Simulation summary

Compound; Symmetry; Functional; Isochoric specific heat capacity (298 K) [kJ/(kg K)]
Co(C₂H₈N₂)(C₂O₄); P1̄; r2SCAN+rVV10; 0.944
PdMgLa₂O₆; P2₁/c; r2SCAN; 0.392
Ga₄BaO₇; Pmn2₁; r2SCAN; 0.428
Be2SnGeAs4; I-4; r2SCAN; 0.339